Calculated properties

Calculations on a near-interfacial O_i defect in a heterostructure of a-Al$_2$O$_3$ on bixbyite In$_2$O$_3$(001) (0.0 Å into the amorphous Al2O3 from interface 2, bonded to 1 Al + 1 In + 1 O at charge +2, bonded to 4 In at charge -2) with r²SCAN (remark: one site in one model; a metastable level in HSE06; the glass itself may hold the carrier; the defect moves or rebonds away from this site; its depth differs with its charge; the same calculation in HSE06 missed its lab check) yield an ε(-1/-2) relative to the valence band maximum of bixbyite In$_2$O$_3$ of 1.58 eV.